DFT results

Q: What does PBEsol give for v_Ru× (site 2 of 2) in Nb5Ru3 (P4/mmm) (supercell of 32 atoms)?
A: The DOS within ~0.4 eV of EF is 1.017 states/eV per atom.

Task: estimate the MS-B86bl result for Zn substituting for Mg (site 4 of 5) in Mg12In3Ga (P4/mmm) (1 in 48).
Answer: DOS within ~0.4 eV of EF 0.372 states/eV per atom

Task: estimate the PBEsol result for Ti3Bi (Pm-3n).
Answer: DOS within ~0.4 eV of EF 1.496 states/eV per atom

Q: What does PBEsol give for F substituting for B in YB6 (Pm-3m) (1 in 24)?
A: The DOS within ~0.4 eV of EF is 0.135 states/eV per atom.